hexagonal close-packed Y, neutral carbon interstitial, simulation box of 36 atoms by LDA -> density of electronic states g(E) within roughly 0.4 eV on either side of the Fermi level 1.594 states/eV per atom
trigonal CdLi6Tl5 in P3m1, No. 156, tin incorporated on the thallium sublattice (site 5 of 5), 1 in every 15 substituted by PBE -> density of electronic states g(E) within roughly 0.4 eV on either side of the Fermi level 0.333 states/eV per atom